Calculated properties

| formula | system | theory | remark | result |
|---|---|---|---|---|
| one W atom on free-standing monolayer 1H-WSe2 with two Se vacancies, one in each face and as close as they can be | where it lands, in a periodic sheet of 79 atoms | r2SCAN+rVV10 | - | HOMO level, with the atom-side vacuum level as zero -4.75 eV; LUMO energy relative to the vacuum level on the atom's side -3.96 eV |
| gas-phase ion-pair dissociation e⁻ + WF4Cl2 → WF3Cl2⁺ + F⁻ + e⁻ | - | B2GP-PLYP-D3(BJ)//ωB97X-D3(BJ) | not checked against measurements | thermodynamic threshold energy at 0 K 9.71 eV |